Computed values

harmonic transition-state theory on r2SCAN+rVV10//rev-vdW-DF2 gives Al(CH3)3I* + Cu* → Al(CH3)2I* + Cu(CH3)* on Al-terminated θ-CuAl2(001) (remark: the same calculation in rev-vdW-DF2 missed its lab check on barriers; the surface itself rearranges; only an estimate, as no saddle converged) a base-10 logarithm of the per-site forward rate constant in s⁻¹ at 200 °C and unit coverages of 2.9, a base-10 logarithm of the per-site forward rate constant in s⁻¹ at 300 °C and unit coverages of 4.7 and a base-10 logarithm of the per-site forward rate constant in s⁻¹ at 400 °C and unit coverages of 6.0.
harmonic transition-state theory on optB88-vdW//rev-vdW-DF2 predicts that CH3O* → CH3* + O* on Rh(211) (remark: the same calculation in rev-vdW-DF2 missed its lab check on barriers) has a log10 of the forward rate constant in s⁻¹ at 200 °C of -1.9, a log10 of the forward rate constant in s⁻¹ at 300 °C of 0.7, a log10 of the forward rate constant in s⁻¹ at 400 °C of 2.6 and a log10 of the reverse rate constant in s⁻¹ at 300 °C, per site at unit coverages of -2.0.
harmonic transition-state theory on RPBE//rev-vdW-DF2 gives SiH3OH* → SiH2OH* + H* on Mo(111) (remark: it probably has a faster way to split) a log10 of the forward rate constant in s⁻¹ at 200 °C of 12.8, a log10 of the forward rate constant in s⁻¹ at 300 °C of 12.8, a log10 of the forward rate constant in s⁻¹ at 400 °C of 12.9, a log10 of the reverse rate constant in s⁻¹ at 300 °C, per site at unit coverages of 1.0 and a log10 of the reactive sticking coefficient at 300 °C of 0.0.
harmonic transition-state theory on optB88-vdW//rev-vdW-DF2 predicts that the reaction SiHN(C(CH3)(NCH3))(CH3)* → Me-amd* + SiH* on Si-terminated CoSi2(111) (Me-amd: N,N'-dimethylacetamidinate) (remark: the same calculation in rev-vdW-DF2 missed its lab check on barriers) has a log10 of the forward rate constant in s⁻¹ at 200 °C of 1.0, a log10 of the forward rate constant in s⁻¹ at 300 °C of 3.0, a log10 of the forward rate constant in s⁻¹ at 400 °C of 4.5 and a log10 of the reverse rate constant in s⁻¹ at 300 °C, per site at unit coverages of 4.6.
harmonic transition-state theory on RPBE//rev-vdW-DF2 predicts that the reaction SiHCl2* → SiCl2* + H* on Si/Ti-terminated C54-TiSi2(131) (axes a < b < c) (remark: the barrier may be too low, as DFT didn't follow the whole path) has a log10 of the forward rate constant in s⁻¹ at 200 °C of 7.9, a log10 of the forward rate constant in s⁻¹ at 300 °C of 8.9, a log10 of the forward rate constant in s⁻¹ at 400 °C of 9.6 and a log10 of the reverse rate constant in s⁻¹ at 300 °C, per site at unit coverages of 5.8.
harmonic transition-state theory on r2SCAN+rVV10//rev-vdW-DF2 predicts that the reaction C2H6* → 2 CH3* on Si-terminated hexagonal MoSi2(10-11) (remark: the same calculation in rev-vdW-DF2 missed its lab check on barriers; only an estimate, as no saddle converged) has a log10 of the forward rate constant in s⁻¹ at 200 °C of -12.0, a log10 of the forward rate constant in s⁻¹ at 300 °C of -7.7, a log10 of the forward rate constant in s⁻¹ at 400 °C of -4.7, a log10 of the reverse rate constant in s⁻¹ at 300 °C, per site at unit coverages of -13.7 and a log10 of the reactive sticking coefficient at 300 °C of -19.6.
harmonic transition-state theory on r2SCAN+rVV10//rev-vdW-DF2 gives the CHCHCHCHCCHC* + O* → CCHCHCHCCHC* + OH* step on the (111) surface of Ir (remark: the same calculation in rev-vdW-DF2 missed its lab check on barriers) a base-10 logarithm of the per-site forward rate constant in s⁻¹ at 200 °C and unit coverages of -3.8, a base-10 logarithm of the per-site forward rate constant in s⁻¹ at 300 °C and unit coverages of -0.8, a base-10 logarithm of the per-site forward rate constant in s⁻¹ at 400 °C and unit coverages of 1.3 and a log10 of the reverse rate constant in s⁻¹ at 300 °C, per site at unit coverages of -0.7.
harmonic transition-state theory on r2SCAN+rVV10//rev-vdW-DF2 predicts that the reaction Ru(cymene)(chd)* + O* → Ru(cymene)* + cyclo[CH(O)CH2CH2CHCHCH]* on Ru(0001) (chd: 1,3-cyclohexadiene, cymene: p-cymene) (remark: the same calculation in rev-vdW-DF2 missed its lab check on barriers; the path may rise further; the barrier may be too low, as DFT didn't follow the whole path; only an estimate, as no saddle converged) has a base-10 logarithm of the per-site forward rate constant in s⁻¹ at 200 °C and unit coverages of -20.0, a base-10 logarithm of the per-site forward rate constant in s⁻¹ at 300 °C and unit coverages of -13.9, a base-10 logarithm of the per-site forward rate constant in s⁻¹ at 400 °C and unit coverages of -9.6 and a log10 of the reverse rate constant in s⁻¹ at 300 °C, per site at unit coverages of -27.6.
harmonic transition-state theory on RPBE//rev-vdW-DF2 predicts that loss of one H atom from adsorbed CH2CH to the surface, forming C2H2* and H*, on Si-terminated NbSi2(10-12) (remark: the barrier may be far too high, as the path may not begin at the reactant's lowest pose) has a log10 of the forward rate constant in s⁻¹ at 200 °C of 5.8, a log10 of the forward rate constant in s⁻¹ at 300 °C of 7.0, a log10 of the forward rate constant in s⁻¹ at 400 °C of 7.8 and a log10 of the reverse rate constant in s⁻¹ at 300 °C, per site at unit coverages of 6.1.
harmonic transition-state theory on optB88-vdW//rev-vdW-DF2 gives the CH3CN* + O* → CH2CN* + OH* step on the (111) surface of Ni (remark: the same calculation in rev-vdW-DF2 missed its lab check on barriers) a base-10 logarithm of the per-site forward rate constant in s⁻¹ at 200 °C and unit coverages of 0.3, a base-10 logarithm of the per-site forward rate constant in s⁻¹ at 300 °C and unit coverages of 2.4, a base-10 logarithm of the per-site forward rate constant in s⁻¹ at 400 °C and unit coverages of 4.0 and a log10 of the reverse rate constant in s⁻¹ at 300 °C, per site at unit coverages of 6.9.
harmonic transition-state theory on RPBE//rev-vdW-DF2 gives BHN(C(CH3)(NCH3))(CH3)* → BN(C(CH3)(NCH3))(CH3)* + H* on the Cu(111) surface a log10 of the forward rate constant in s⁻¹ at 200 °C of 12.0, a log10 of the forward rate constant in s⁻¹ at 300 °C of 12.4, a log10 of the forward rate constant in s⁻¹ at 400 °C of 12.7 and a log10 of the reverse rate constant in s⁻¹ at 300 °C, per site at unit coverages of 10.5.
harmonic transition-state theory on rev-vdW-DF2 predicts that Al(CH3)3F* → Al(CH3)3* + F* on Al/Ir-terminated IrAl(110) (remark: this method missed its lab check on barriers) has a log10 of the forward rate constant in s⁻¹ at 200 °C of -5.2, a log10 of the forward rate constant in s⁻¹ at 300 °C of -1.9 and a log10 of the forward rate constant in s⁻¹ at 400 °C of 0.4.